Q: What does r2SCAN give for Na3Ca2OsO6 in C2/m?
A: The electron effective mass in a direction tilted 5 degrees from the a axis is 6.4 mₑ, the electron effective mass along [010] is 13 mₑ and the electron effective mass at 5° from the normal to the ab plane is 22 mₑ.